r2SCAN+rVV10 predicts that a neutral Cu vacancy defect in monoclinic YCu2ScTe4 (P2/m, #10) has a change of the net moment by a vacancy of 0.00 μB.